Computed values

tetragonal CaMnC [P4/nmm]
functional: r2SCAN with spin-orbit coupling in second variation
orbital moment mL of the most magnetic atom calculated with r²SCAN: 0.019 μB

tetragonal NiRh [P4/mmm]
functional: r2SCAN with spin-orbit coupling in second variation
orbital moment mL of the most magnetic atom calculated with r²SCAN: 0.064 μB

orthorhombic Mn₂CoGe [Imm2]
functional: r2SCAN with spin-orbit coupling in second variation
orbital moment mL of the most magnetic atom calculated with r²SCAN: 0.011 μB

tetragonal MnCo₂Ga₃ [P4/mmm]
functional: r2SCAN with spin-orbit coupling in second variation
orbital moment mL of the most magnetic atom calculated with r²SCAN: 0.005 μB

Mn5Ga2Si [I4/mmm]
functional: r2SCAN with spin-orbit coupling in second variation
orbital moment mL of the most magnetic atom calculated with r²SCAN: 0.007 μB

trigonal Mn₄FeGe₃ [P3̄1m]
functional: r2SCAN with spin-orbit coupling in second variation
orbital moment mL of the most magnetic atom calculated with r²SCAN: 0.012 μB

tetragonal Fe₂TcGa [I4/mmm]
functional: r2SCAN with spin-orbit coupling in second variation
orbital moment mL of the most magnetic atom calculated with r²SCAN: 0.061 μB

tetragonal CoPd [P4/mmm]
functional: r2SCAN with spin-orbit coupling in second variation
orbital moment mL of the most magnetic atom calculated with r²SCAN: 0.093 μB